Calculated properties

## ordered Ga0.75Al0.25P0.25As0.75 [Amm2, #38], -1.6% [010] uniaxial strain
PET-OMAD-S (machine-learned potential) results
energy relative to the unstrained cell: 1.830 meV/atom
uniaxial stress, positive in tension: -1.673 GPa

## BiPd [P63/mmc], +0.8% uniaxial strain along [1-100]
CHGNet 0.3.0 (machine-learned potential) results
energy relative to the unstrained cell: 0.021 meV/atom
uniaxial stress, positive in tension: 0.049 GPa

## Sc5AlN6 [C2/m, #12], -0.5% [100] uniaxial strain
DFT-PBE results
energy relative to the unstrained cell: 0.373 meV/atom
uniaxial stress, positive in tension: -1.960 GPa

## FeNi3B4 [Pm, #6], shear strain of +5.4% between the [010] and [001] directions
DFT-PBE results
remark: doubtful: it includes the strain energy of another functional's geometry
energy relative to the unstrained cell: 12.04 meV/atom

## ordered Ge1.5Si1.5N4 [C2, #5], -0.8% biaxial strain parallel to (001)
DFT-PBEsol results
energy relative to the unstrained cell: 2.076 meV/atom
mean in-plane stress, positive in tension: -3.941 GPa

## ordered Hf0.5Zr0.5SiO4 [I-4m2, #119], -0.5% biaxial strain parallel to (110)
PET-OMat-S (machine-learned potential) results
energy relative to the unstrained cell: 0.558 meV/atom
mean in-plane stress, positive in tension: -1.615 GPa

## ordered AlIn0.5Ga0.5O3 [P-3m1, #164], +1.6% biaxial strain parallel to (0001)
MACE-MPA-0 (machine-learned potential) results
energy relative to the unstrained cell: 5.809 meV/atom
mean in-plane stress, positive in tension: 5.344 GPa

## TaNb5As2P4 [Imm2], +1% uniaxial strain along [001], other dimensions held
SevenNet-0 (machine-learned potential) results
energy relative to the unstrained cell: 1.191 meV/atom
uniaxial stress, positive in tension: 2.232 GPa

## bismoclite (BiOCl), +2% [001] uniaxial strain
MACE-MPA-0+D3(BJ) (machine-learned potential) results
energy relative to the unstrained cell: 0.824 meV/atom
uniaxial stress, positive in tension: 0.675 GPa

## TiVO4 [Pmn2_1, #31], +1.5% biaxial strain parallel to (001)
MACE-MPA-0 (machine-learned potential) results
energy relative to the unstrained cell: 3.827 meV/atom
mean in-plane stress, positive in tension: 3.833 GPa

## ordered TiSi0.5Ge0.5 [Pmma, #51], +2% biaxial strain parallel to (010)
DFT-r2SCAN results
remark: doubtful
energy relative to the unstrained cell: 8.014 meV/atom

## ordered Cd0.25Zn0.75O [Amm2, #38], +4.5% biaxial strain parallel to (001)
SevenNet-l3i5+D3(BJ) (machine-learned potential) results
energy relative to the unstrained cell: 9.434 meV/atom
mean in-plane stress, positive in tension: 2.409 GPa

## Hf3S4Se2 [P-3m1, #164], +2% biaxial strain parallel to (0001)
PBE+D3(BJ) results
energy relative to the unstrained cell: 8.375 meV/atom
mean in-plane stress, positive in tension: 2.981 GPa

## InGa2N3 [Cmc2_1, #36], -1% [100] uniaxial strain
PET-OMAD-S (machine-learned potential) results
energy relative to the unstrained cell: 0.902 meV/atom
uniaxial stress, positive in tension: -2.290 GPa

## wurtzite GaN [P6_3mc, #186], -0.75% biaxial strain parallel to (0001)
Tersoff (force field) results
energy relative to the unstrained cell: 1.698 meV/atom
mean in-plane stress, positive in tension: -3.223 GPa

## ordered Sc0.5In0.5N [R-3m, #166], +1.6% biaxial strain parallel to (0001)
DFT-r2SCAN results
energy relative to the unstrained cell: 8.592 meV/atom
mean in-plane stress, positive in tension: 6.962 GPa

## β-Ga2O3 [C2/m], +1.12% shear strain between [001] and [010]
GFN1-xTB (tight binding) results
energy relative to the unstrained cell: 0.021 meV/atom
shear stress: 0.081 GPa

## ordered Hf0.5Ti0.5O2 [I-4m2, #119], +1% [001] uniaxial strain
DFT-PBEsol results
energy relative to the unstrained cell: 0.426 meV/atom
uniaxial stress, positive in tension: 1.263 GPa

## TaWMo2 [P2/m, #10], +1% biaxial strain parallel to (001)
EAM (force field) results
energy relative to the unstrained cell: 4.432 meV/atom
mean in-plane stress, positive in tension: 4.325 GPa

## GaAl2Sb3 [Imm2, #44], -1% [010] uniaxial strain
MACE-MPA-0 (machine-learned potential) results
energy relative to the unstrained cell: 0.659 meV/atom
uniaxial stress, positive in tension: -0.705 GPa

## TaMoS2Se2, nanosheet, in-plane εxx = εyy = +2%
MACE-MPA-0 (machine-learned potential) results
energy relative to the unstrained cell: 8.524 meV/atom
mean in-plane stress, positive in tension: 2.089 N/m

## ZrP2 [Pnma, #62], -0.5% [010] uniaxial strain
DFT-PBEsol results
energy relative to the unstrained cell: 0.259 meV/atom
uniaxial stress, positive in tension: -0.974 GPa

## PdNiSi2 [Pmn21], +1% biaxial strain in the (100) plane
SevenNet-l3i5 (machine-learned potential) results
energy relative to the unstrained cell: 0.733 meV/atom
mean in-plane stress, positive in tension: 0.863 GPa

## B-Ta2O5 [C2/c], -1.2% biaxial strain in the (001) plane
DFT-r2SCAN results
energy relative to the unstrained cell: 3.506 meV/atom
mean in-plane stress, positive in tension: -3.623 GPa

## Ge3N2P2 [Pm, #6], -2% biaxial strain parallel to (001)
DFT-PBE results
remark: doubtful
energy relative to the unstrained cell: 8.101 meV/atom

## TaWS2Se2 [P3m1, #156], +1.5% biaxial strain parallel to (0001)
DFT (LDA) results
energy relative to the unstrained cell: 6.431 meV/atom
mean in-plane stress, positive in tension: 3.667 GPa

## Mg5ZnO6 [P31m], +3% biaxial strain in the (10-10) plane
DFT-r2SCAN results
energy relative to the unstrained cell: 12.20 meV/atom
mean in-plane stress, positive in tension: 5.892 GPa

## ZnIn2S4 [P63mc], -1% uniaxial strain along [1-100]
PBE+D3(BJ) results
energy relative to the unstrained cell: 0.555 meV/atom
uniaxial stress, positive in tension: -0.781 GPa

## Fe3Ni3AlSb [Amm2, #38], -0.75% biaxial strain parallel to (001)
SevenNet-l3i5 (machine-learned potential) results
energy relative to the unstrained cell: 0.867 meV/atom
mean in-plane stress, positive in tension: -1.485 GPa

## Pb3ZrTi2O9 [Pmm2, #25], +1% biaxial strain parallel to (001)
DFT-PBEsol results
energy relative to the unstrained cell: 1.419 meV/atom
mean in-plane stress, positive in tension: 1.750 GPa

## Pb2BiNbO6 [Amm2, #38], -1% biaxial strain parallel to (010)
MACE-MPA-0 (machine-learned potential) results
energy relative to the unstrained cell: 0.937 meV/atom
mean in-plane stress, positive in tension: -0.867 GPa

## CoAg2Cu5 [P3m1, #156], -1.5% [1-100] uniaxial strain
EAM (force field) results
energy relative to the unstrained cell: 0.615 meV/atom
uniaxial stress, positive in tension: -0.933 GPa